Computed values

Task: estimate the ωB97M-V//PBE0-D3(BJ) result for the gas-phase reaction WHCl3 → WCl2 + HCl (remark: not checked against measurements; a ground state's spin is unsure).
Answer: reaction enthalpy at 298 K 272.9 kJ/mol, ΔG_rxn at 298 K and 1 bar 230 kJ/mol, ΔG_rxn at 500 K and 1 bar 200 kJ/mol and ΔG_rxn at 700 K and 1 bar 171 kJ/mol

Q: What does r²SCAN+rVV10//PBE0-D3(BJ) give for the gas-phase reaction Al(MeCp)Cl2 → AlHCl2 + cyclo[C(CH2)CHCHCHCH] (remark: not checked against measurements)?
A: The reaction enthalpy at 298 K is 214.7 kJ/mol.

Q: What does CCSD(T)//ωB97X-D3(BJ) give for the gas-phase reaction between SiBr₄ and SiH₂ yielding the insertion product SiH₂BrSiBr₃?
A: The enthalpy of reaction at 298 K is -235.6 kJ/mol.

Task: estimate the PBE0-D3(BJ) result for the gas-phase reaction TiF4 + H2 → TiHF3 + HF (remark: not checked against measurements).
Answer: reaction enthalpy at 298 K 182.9 kJ/mol and molar reaction entropy Δ_rS_m at 298 K and 1 bar 36 J/(mol K)

Task: estimate the ωB97M-V//ωB97X-D3(BJ) result for the gas-phase reaction Hf(CH3O)3Cp + Si(O)(OSiH3)2 → Hf(OSi(OSiH3)2(cyclo[CHCHCHCHCH]))(CH3O)3 (second reactant: a molecular model of a silanone, which is an Si=O; surface modeled: silica) (remark: not checked against measurements).
Answer: enthalpy of reaction at 298 K -248.5 kJ/mol, ΔG_rxn (100 °C, 1 bar) -173.9 kJ/mol, ΔG_rxn (200 °C, 1 bar) -153.3 kJ/mol, ΔG_rxn (300 °C, 1 bar) -132.8 kJ/mol and ΔG_rxn (400 °C, 1 bar) -112.4 kJ/mol

Task: estimate the ωB97M-V//ωB97X-D3(BJ) result for the gas-phase silylation MoF6 + Si2H6 → Mo(SiH3)F5 + SiH3F (remark: not checked against measurements).
Answer: enthalpy of reaction at 298 K -60.7 kJ/mol, ΔG_rxn (100 °C, 1 bar) -68.7 kJ/mol, ΔG_rxn (200 °C, 1 bar) -70.4 kJ/mol, ΔG_rxn (300 °C, 1 bar) -72.1 kJ/mol and ΔG_rxn (400 °C, 1 bar) -73.6 kJ/mol

Q: What does ωB97M-V//PBE0-D3(BJ) give for the gas-phase reaction SiI(CH3)3 → Si(CH3)3 + I (remark: not checked against measurements)?
A: The reaction enthalpy at 298 K is 338.3 kJ/mol.

Q: What does ωB97M-V//ωB97X-D3(BJ) give for the gas-phase abstraction SiF4 + CH3 → SiF3 + CH3F?
A: The enthalpy of reaction at 298 K is 220.1 kJ/mol, the ΔG_rxn (100 °C, 1 bar) is 210.4 kJ/mol, the ΔG_rxn (200 °C, 1 bar) is 208.3 kJ/mol, the ΔG_rxn (300 °C, 1 bar) is 206.5 kJ/mol and the ΔG_rxn (400 °C, 1 bar) is 204.9 kJ/mol.

Task: estimate the ωB97M(2)//PBE0-D3(BJ) result for the gas-phase reaction AlMe3 + H2S → AlMe2(SH) + CH4 (remark: not checked against measurements).
Answer: reaction enthalpy at 298 K -122.2 kJ/mol

Task: estimate the r²SCAN-D4//ωB97X-D3(BJ) result for the bimolecular gas-phase exchange GeCl₄ + SiH₃N(CH₃)₂ → GeCl₃N(CH₃)₂ + SiH₃Cl (remark: not checked against measurements).
Answer: enthalpy of reaction at 298 K -11.6 kJ/mol

Q: What does r²SCAN-D4//PBE0-D3(BJ) give for the gas-phase reaction cyclo[C(CCH)CHCHCHCHCH] → cyclo[C(CCH)CHCCHCHCH] + H?
A: The reaction enthalpy at 298 K is 448.7 kJ/mol.

Q: What does ωB97M(2)//PBE0-D3(BJ) give for the gas-phase reaction Si(iBu)(NMe2)3 → SiH(NMe2)3 + Me2C=CH2 (remark: not checked against measurements)?
A: The reaction enthalpy at 298 K is 108.3 kJ/mol.